Calculated properties

Compound & Space group & Case & Functional & Remark & Result \\
\hline
Ti2Mn3Al & C2/m & - & r²SCAN & - & shear modulus 84 GPa; Young's modulus 181 GPa \\
Mo12Fe12C5 & F-43m & - & PBEsol & - & shear modulus 138 GPa; Young's modulus 361 GPa \\
In1 Ni3 P5 & P2$_{1}$2$_{1}$2$_{1}$ & - & r2SCAN+rVV10 & - & energy of formation -0.29 eV/atom \\
Co1 Pb4 Pd5 Se4 & P2/m & - & r²SCAN & - & bulk modulus 63 GPa \\
MgBe3C2 & P63mc & (10-12) surface & r²SCAN & may be polar & surface energy 1.72 J/m2 \\
Al4 Ge1 Hf1 Sb1 & Pmm2 & - & r²SCAN & - & volume 21.2 Å³/atom \\
Cu2 F6 Fe1 & P2$_{1}$/c & - & r2SCAN+U & - & energy of formation -2.08 eV/atom \\
Ce1 Ni2 & Fd-3m & (100) facet, non-spin-polarized & r²SCAN & - & surface energy 1.49 J/m2 \\
MgFeAg2 & Fm-3m & - & r²SCAN & - & largest atomic moment 3.19 μB; magnetisation 0.00 T; size of the spin polarisation at Fermi level 0.00 %; lead of parallel spins over the best other order -14 meV per magnetic atom \\
Hg1 S4 Y2 & I-4m2 & - & AFQMC on cohesion (with the RPA's size correction) & - & cohesive energy by AFQMC 4.78 eV per atom; share of the cohesive energy that comes from correlation 32 % \\
Mn1 Mo3 & P4/mmm & - & r²SCAN & - & bulk modulus 196 GPa \\
Co1 Hf1 S3 & P2$_{1}$/m & - & r2SCAN+rVV10 & - & energy of formation -1.25 eV/atom \\
Mn3CoGe & P213 & - & r²SCAN & - & bulk modulus 119 GPa \\
LaAl7V6O18 & R-3 & (5-3-22) surface & r²SCAN & - & ionization energy 2.28 eV \\
F16 In1 Li4 Y3 & P-4 & - & G0W0 with spin-orbit coupling & - & calculated band gap 10.49 eV \\
Ag1 B1 I4 & I-4 & - & r²SCAN & - & energy of formation -0.16 eV/atom \\